DFT results

DFT (r2SCAN) gives the (110) surface of Ba8Sr7CaTi16O48 (space group I4mm) a specific surface energy of 1.15 J/m^2.

r²SCAN+rVV10 predicts that the (100) surface of Ag8In7ZrTe8Se8 (space group C2) has a specific surface energy of 0.40 J/m^2.

DFT (r2SCAN) predicts that rhombohedral MoCa₃O₆ (123̄2) (space group R3̄, No. 148) has a specific surface energy of 1.04 J/m^2.

DFT (r2SCAN) predicts that the (10-10) surface of CdZn4S5 (space group P63mc) has a specific surface energy of 0.43 J/m^2.

r²SCAN+rVV10 predicts that rhombohedral Zr₃Sc₅N₈ (011̄2) (space group R3̄m, No. 166) has a specific surface energy of 1.76 J/m^2.

DFT (r2SCAN) predicts that the (101) surface of Bi17ScIn6O36 (space group P1) has a specific surface energy of 0.42 J/m^2.

DFT (r2SCAN) predicts that rhombohedral GaHgSbTe (101̄1) (space group R3m, No. 160) has a specific surface energy of 0.42 J/m^2.

DFT (r2SCAN) gives cubic TlDy (111) (space group Pm3̄m, No. 221) a specific surface energy of 0.94 J/m^2.

r²SCAN+rVV10 predicts that orthorhombic TaThGe₂ (110) (space group Pnma, No. 62) has a specific surface energy of 1.56 J/m^2.

DFT (r2SCAN) gives the (10-10) surface of Hf6CoBi2 (space group P-62m) (no spin) a specific surface energy of 1.33 J/m^2.

r²SCAN+U+rVV10 gives trigonal GeSb₂Te₄ (0001) a specific surface energy of 0.16 J/m^2.

DFT (r2SCAN) predicts that orthorhombic IrFeZr (121) (space group Imma, No. 74) has a specific surface energy of 2.43 J/m^2.